AlPd$_5$P(1 1 0) slab (P4/mmm) by r2SCAN => surface energy 1.72 J/m²
AlCo$_{14}$(1 0 1) slab (P4$_2$/mnm) by r2SCAN => surface energy 2.30 J/m²
Zn$_{16}$Hg$_7$Mg$_8$PbS$_{32}$(1 0 1) slab (P-42m) by r2SCAN => surface energy 0.43 J/m²
L21 InZrCu$_2$(1 0 0) slab by r2SCAN => surface energy 1.74 J/m²
Sc2Ge (Pnma), (103) surface by r2SCAN => surface energy 1.45 J/m²
Nb$_2$FeBa$_3$O$_9$(10-11) slab (P-3m1) by r2SCAN => surface energy 1.05 J/m²
MnRh2O4 (Fd-3m), (111) surface by r²SCAN+U+rVV10 => surface energy 1.87 J/m²
CoFe$_4$Sm(11-21) slab (P-6m2) by r2SCAN => surface energy 1.94 J/m²
Sn$_3$Ti$_5$(0 1 0) slab (Pnma) by r²SCAN+rVV10 => surface energy 1.78 J/m²
Sc5Ni4Si6 (Immm), (012) surface, no spin by r2SCAN => surface energy 1.69 J/m²
ZrBa$_2$O$_3$(1 0 5) slab (Immm) by r²SCAN+rVV10 => surface energy 0.93 J/m²
CuLaBaSe$_3$(1 0 1) slab (Pnma) by r²SCAN+rVV10 => surface energy 0.66 J/m²
(101) PbMg40Zn7N32 surface (Imm2, orthorhombic) by r2SCAN (remark: may be polar) => surface energy 1.36 J/m²
C$_6$H$_6$O$_8$N$_4$F$_4$(1 2 0) slab (P2$_1$/c) by r²SCAN+rVV10 => surface energy 0.19 J/m²
Rh$_3$Ni$_3$MgP$_4$(20-21) slab (P-6m2), NSP calculation by PBEsol => surface energy 1.38 J/m²
MnScSi(11-20) slab (P-62m) by r2SCAN => surface energy 1.71 J/m²
Zr$_3$Hf$_6$O(0 6 1) slab (Cmc2$_1$) by r2SCAN => surface energy 1.94 J/m²
Bi$_2$Sr$_2$O$_5$(1 0 0) slab (P2$_1$/m) by r2SCAN => surface energy 0.17 J/m²
Ru$_5$Ta$_3$B$_2$(2 1 1) slab (P4/mbm) by r2SCAN => surface energy 3.20 J/m²
Ni$_2$ZrY(1 0 0) slab (P2$_1$/m), NSP calculation by r2SCAN => surface energy 1.28 J/m²
ScWSi (P-62m), (10-10) surface by r2SCAN => surface energy 2.12 J/m²
ordered Hf$_{0.5}$Ti$_{1.5}$C(0001) slab (P-3m1) by r2SCAN => surface energy 1.87 J/m²
Sn$_2$InAgBa(1 0 0) slab (I-4m2) by r²SCAN+rVV10 => surface energy 0.63 J/m²
AlTh$_2$(2 1 1) slab (I4/mcm) by r2SCAN => surface energy 1.24 J/m²